Simulation summary

PbAu₇TcSb₇F₄₈ [P1, #1] | r²SCAN+rVV10 (remark: with spin-orbit coupling) | energy above competing phases: 87 meV/atom
Cu₅GaSi₂Se₈ [P1, #1] | r²SCANh | energy above competing phases: 34 meV/atom
BaCu2SiTe2Se2 [P3121] | r²SCAN+rVV10 | energy above competing phases: 74 meV/atom
CaHg₂O₂ [Cmc2₁, #36] | DFT-r2SCAN | energy above competing phases: 28 meV/atom
RbScAl4CSe6 [F-43m] | r²SCAN+rVV10 | energy above competing phases: 0 meV/atom
NiPt₃ [R3̄m, #166] | DFT-r2SCAN | energy above competing phases: 9 meV/atom | states at Fermi level: 0.82 per eV per atom
SrY₃Si₄ [Pmmn, #59] | r²SCAN+rVV10 | energy above competing phases: 23 meV/atom | states at Fermi level: 0.45 per eV per atom
Sr₈NiFe₆RhO₂₄ [Pm3̄m, #221] | DFT-r2SCAN | energy above competing phases: 14 meV/atom | states at Fermi level: 0.27 per eV per atom
Na₃Mg₄Au₃Sb₂O₁₂ [C2/m, #12] | DFT-r2SCAN | energy above competing phases: 0 meV/atom
Hf₆Ge₇Se₇ [P4/nmm, #129] | r²SCAN+rVV10 | energy above competing phases: 71 meV/atom
Bi(OH)2F [Pmmn] | r²SCAN+D4 (remark: with spin-orbit coupling) | energy above competing phases: 59 meV/atom
CsTa₆Te₁₂ [P1̄, #2] | r²SCAN+rVV10 | energy above competing phases: 33 meV/atom | states at Fermi level: 0.25 per eV per atom
CaIn2S4 [Cccm] | r²SCAN+rVV10 | energy above competing phases: 44 meV/atom
Rb₅Ce₂GdS₈ [C2/m, #12] | r²SCAN+rVV10 | energy above competing phases: 13 meV/atom
TaNClF [C2/m, #12] | r²SCAN+rVV10 | energy above competing phases: 32 meV/atom
Lu₆Hf₃N₁₀ [C2/m, #12] | DFT-r2SCAN | energy above competing phases: 15 meV/atom
MoRe16OsAs42 [Cm] | r²SCAN+rVV10 | energy above competing phases: 28 meV/atom | states at Fermi level: 0.23 per eV per atom
Ir2TlAs2 [I4/mmm] | DFT-r2SCAN (remark: with spin-orbit coupling) | energy above competing phases: 127 meV/atom
Pt₈Cu₃Ag₅ [R3̄m, #166] | r²SCAN+rVV10 | energy above competing phases: 33 meV/atom | cohesive energy: 4.91 eV/atom | states at Fermi level: 0.56 per eV per atom
Sc15VRu8OsPt7 [Cm] | DFT-r2SCAN | energy above competing phases: 42 meV/atom | cohesive energy: 6.04 eV/atom | states at Fermi level: 0.24 per eV per atom
ScSbO₄ [Pnc2, #30] | r²SCAN+rVV10 | energy above competing phases: -78 meV/atom
Mg₁₅Ti₁₆RuO₄₈ [R3, #146] | DFT-r2SCAN | energy above competing phases: 13 meV/atom
Lu₆Os₆Ga₁₆Si [Fm3̄m, #225] | DFT-r2SCAN | energy above competing phases: 52 meV/atom | states at Fermi level: 0.41 per eV per atom
MgNi₂₆Pd₂In₈Ga₃N₈ [Pm, #6] | DFT-r2SCAN | energy above competing phases: 83 meV/atom
Ba₅IrO₈ [P1̄, #2] | DFT-r2SCAN | energy above competing phases: 20 meV/atom
Cs₁₅Ca₁₆CrI₁₆Br₃₂ [Cm, #8] | r²SCAN0 | energy above competing phases: 21 meV/atom
Ag₄Bi₇As₈ [P2₁/m, #11] | r²SCAN+rVV10 | energy above competing phases: 44 meV/atom | states at Fermi level: 0.12 per eV per atom
Bi₂O₃ (bismuth(III) oxide) [P4₂/n, #86] | DFT-r2SCAN | energy above competing phases: 15 meV/atom
Cd2BeTe3 [Cmc21] | r²SCAN+rVV10 | energy above competing phases: 13 meV/atom
AgMgGe₂₂O₄₆ [P1̄, #2] | DFT-r2SCAN | energy above competing phases: 60 meV/atom
Mg₄Ti₁₅ReN₂₀ [P4/m, #83] | DFT-r2SCAN | energy above competing phases: 31 meV/atom | states at Fermi level: 0.25 per eV per atom
double perovskite Ba₂ScSbO₆ | DFT-r2SCAN | energy above competing phases: -126 meV/atom